DFT results

Crystal  Symmetry  Case  Functional  Result
InAlN (In content 25%)–GaN heterointerface, pseudomorphic on GaN(10−10)  -  -  HSE06 + spin-orbit coupling  conduction band offset (second layer relative to the first layer) 0.012 eV; computed Eg(first layer) 3.526 eV
AlZnSbTe  #160  -  HSE06 + spin-orbit coupling  intrinsic Seebeck coefficient at 900 K -318 μV/K
Sn4InV  #124  -  r2SCAN meta-GGA  elastic anisotropy (universal index) 0.79
Y3VO5(OH)3  P21/m  at 300 K  r²SCAN+U  90% quantile of the κL-weighted phonon frequency distribution 169 cm-1
In0.5625Ga0.4375P0.375Sb0.625–GaSb heterointerface, pseudomorphic on GaSb(001)  -  -  HSE06 + spin-orbit coupling  conduction band offset (second layer relative to the first layer) 0.274 eV; computed Eg(first layer) 0.551 eV
SrBi2Ta2O9 (strontium bismuth tantalate)  #41  hole transport  r²SCAN + spin-orbit coupling  Seebeck coefficient at 600 K and a carrier concentration of 1e+20 cm⁻³ 408 μV/K; Seebeck coefficient at 600 K and a carrier concentration of 1e+21 cm⁻³ 209 μV/K
SnAu3Mg5  #193  197Au Mössbauer resonance  r2SCAN meta-GGA  ΔEQ(Au) -1.24 mm/s; Au-site Vzz -11.5 ×10²¹ V/m²; asymmetry parameter η of the Au EFG tensor 0.33
half-Heusler SnCoTa  -  hole transport  HSE06 + spin-orbit coupling  maximum PF/τ at 300 K 49 ×10¹⁰ W/(m K² s); maximum PF/τ at 600 K 120 ×10¹⁰ W/(m K² s); maximum PF/τ at 900 K 150 ×10¹⁰ W/(m K² s)
SnMnMo2N  #123  -  r²SCAN + spin-orbit coupling  molybdenum orbital moment m_orb for S ∥ c 0.005 μ_B; manganese orbital moment m_orb for S ∥ c 0.029 μ_B; tin orbital moment m_orb for S ∥ c 0.001 μ_B; Mo orbital moment for magnetization along the a axis 0.017 μ_B; Sn orbital moment for magnetization along the a axis 0.002 μ_B
AuY6P2Se3  #12  -  r2SCAN meta-GGA  Au-site Vzz 16.7 ×10²¹ V/m²; asymmetry parameter η of the Au EFG tensor 0.73; modulus of the gold nuclear quadrupole coupling e²Qq/h 221 MHz; maximum gold nuclear quadrupole resonance (NQR) frequency 120 MHz
Na2GeIr2S6  #12  193Ir Mössbauer resonance  r2SCAN meta-GGA  ΔEQ(Ir) 1.22 mm/s; Ir-site Vzz 7.78 ×10²¹ V/m²; asymmetry parameter η of the Ir EFG tensor 0.29
Cs3NaOs2O9  P63/mmc  189Os Mössbauer spectrum  r2SCAN meta-GGA  nuclear quadrupole coupling constant of osmium 11.57 mm/s; Os-site Vzz 16.2 ×10²¹ V/m²; asymmetry parameter η of the Os EFG tensor 0.06